TmNi2Al3 (P6/mmm): theory against experiment

Lattice constant c. Calculations give 4.055 Å with DFT (PBE). In the lab it is 4.037 Å (HoNi2.6Ga2.4 type).

Lattice constant a. Calculations give 8.955 Å with DFT (PBE). Measurements give 9 Å (HoNi2.6Ga2.4 type).